Fe5Ir4 in I4/mmm, #139 was studied in r2SCAN, where its V_zz at the Ir nucleus equals -4.34 ×10²¹ V/m², its asymmetry parameter of the electric field gradient at Ir equals 0.63, its magnitude of C_Q(Ir) equals 85.7 MHz and its maximum iridium nuclear quadrupole resonance (NQR) frequency equals 45.6 MHz.
Sc4CN in C2/m, #12 was studied in r2SCAN, where its Sc 3d orbital occupancy per atom equals 1.7, its band center ε_3d − E_F of occupied Sc states equals -2.05 eV, its C 2p orbital occupancy per atom equals 3.5, its band center ε_2p − E_F of occupied C states equals -2.57 eV, its N 2p orbital occupancy per atom equals 4.3 and its band center ε_2p − E_F of occupied N states equals -4.17 eV.
BaIrIn4 in Pmma, #51 was studied in HSE06 + spin-orbit coupling, where its Seebeck tensor component S_cc at 300 K without doping equals 1 uV/K, its Seebeck tensor component S_cc at 600 K without doping equals 5 uV/K and its Seebeck tensor component S_cc at 900 K without doping equals 9 uV/K.
Within r2SCAN, Er2Mg in I4/mmm, #139 is found to have an energy above hull (E_hull) of 12 meV/atom.
Within r2SCAN, Y3TaO7 in C2221 is found to have an electron-polaron mass m_pol of 3.8 mₑ.
Within r²SCAN with HSE06 band edges, a Ta-on-Al antisite in aluminum tantalate (AlTaO4) in I4_1md, #109 is found to have an E_c − ε(0/-1) of 0.36 eV.
Within HSE06, a W dopant on a Sb site in Ba2ScSbO6 in Fm-3m, #225 is found to have an ε(-2/-3) − E_v of 5.33 eV and an E_c − ε(-2/-3) of 0.02 eV.
YTa6Cl18 in R-3, #148 was studied in r²SCAN+rVV10, where its formation energy from the elements equals -1.78 eV/atom.
Bi6Cu3S10I in Pnma, #62 (on the r2SCAN structure) was studied in G0W0 and the Wannier-Mott model, for the lowest exciton, which may be dark or indirect (remark: with the binding by the Wannier–Mott model), where its calculated optical gap equals 1.25 eV.
Y2FeAu in P4/mmm, #123 was studied in r²SCAN + spin-orbit coupling, where its orbital moment of Y for c-axis magnetisation equals -0.006 μB and its Y orbital magnetic moment (spin quantization axis along a) equals 0.002 μB.
V3GaN in Cmcm was studied in r2SCAN (remark: The state that began with all its spins parallel has lost its moments, and lies 3.8 meV per spin above this order in r2SCAN, which is far less than parallel spins do in the model. So its spins don't follow the model, and none of these values can be relied on), where its Θ_CW equals -345 K and its fastest spin-wave speed equals 87 km/s.
The 193Ir Mössbauer spectrum of potassium hexafluoroiridate(IV) (K2IrF6) in P-3m1, #164 was studied in r2SCAN, where its ΔE_Q(Ir) equals 6.78 mm/s, its V_zz at the Ir nucleus equals 44.0 ×10²¹ V/m² and its asymmetry parameter of the electric field gradient at Ir equals 0.00.